First-principles data

PET-OMAD-S (machine-learned potential) run on antifluorite lithium sulphide (Fm3̄m) finished: Voigt–Reuss–Hill shear modulus = 31.25 GPa, Young's modulus E in the Hill approximation = 73.42 GPa, C11 = 78.80 GPa, C12 = 17.05 GPa, C44 = 31.50 GPa, ν_H = 0.175
PBEsol run on C (Fd-3m), +0.8% biaxial strain in the (001) plane (remark: without LO-TO splitting) finished: highest optical phonon frequency at Γ = 1297 cm-1; vs experiment: unstrained C (diamond, Fd-3m): highest zone-centre phonon = 1332 cm⁻¹ (single crystal, Raman)